Simulation summary

According to DFT-PBEsol, the tantalum titanium carbide TaTiC (Cm) (using the TaVC cell parameters) has an electron-phonon coupling constant λ of 0.508 and an electronic mean free path at room temperature of 2.555 nm. According to DFT-r2SCAN, the hafnium tantalum vanadium silicide HfTaVSi₆ (P2) has an electron-phonon coupling constant λ of 0.251 and an electronic mean free path at room temperature of 13.76 nm.